DFT results

compound & space group & functional & bulk modulus K [GPa] \\
\hline
Ga4AlP2As3 & R3m & PET-OMat-S+D3(BJ) (machine-learned potential) & 73 \\
Y2Sc2AlN5 & Cm & PBE & 165 \\
HfNbV4 & R-3m & PET-MAD-S 1.6 (machine-learned potential) & 128 \\
CdInAlO4 & R3m & MACE-MPA-0 (machine-learned potential) & 144 \\
Al5Ga3C2O8 & P1 & MACE-MPA-0 (machine-learned potential) & 108 \\
CdAl2 & Immm & PBEsol & 70 \\
YTaBr5Cl3 & P1 & PET-OMat-S+D3(BJ) (machine-learned potential) & 11 \\
Si5CGe4 & I-4m2 & GFN1-xTB (tight binding) & 95 \\